Calculated properties

Within r2SCAN+U, Ba2La2NiW2O12 (R-3m, #166) is found to have an effective hole mass parallel to the ab plane of 1.4 m_e and a hole effective mass along c of 38 m_e.
Within r2SCAN, SrPtCuAs2 (P4/nmm, #129) is found to have a ρ × λ (worst axis) of 46.9 ×10⁻¹⁶ Ω m².
Within r2SCAN, CeAlSi2 (P-3m1) is found to have a plasma energy of 2.60 eV, a root-mean-square Fermi velocity of 3.84 ×10⁵ m/s, a bulk resistivity × electron mean free path of 30.9 ×10⁻¹⁶ Ω m², a minimum plasma frequency of 1.28 eV, an ω_p,max of 3.05 eV and a figure of merit ρλ along the optimal transport axis of 22.9 ×10⁻¹⁶ Ω m².
Within HSE06, InTaO4 (Cmmm, #65) is found to have a calculated E_g of 4.14 eV.